First-principles data

| Formula | Space group | System | Method | Remark | Magnetization M [μB per atom] |
|---|---|---|---|---|---|
| Y<sub>2</sub>V<sub>2</sub>AlSb | Amm2 | - | DFT (PBEsol) | not the ground state | 0.54 |
| Hf<sub>6</sub>VSiC<sub>4</sub> | P-6m2 | on the lattice of Ti6VSiC4 | r2SCAN meta-GGA | doubtful | 0.00 |